Computed values

| compound | space group | case | functional | average Fermi velocity [×10⁵ m/s] |
|---|---|---|---|---|
| CaZn2Ge2 | I4/mmm | r2SCAN structure | LAK | 7.91 |
| MgNi2Sn | Fm-3m | DFT-r2SCAN optimised crystal structure | HSE | 9.74 |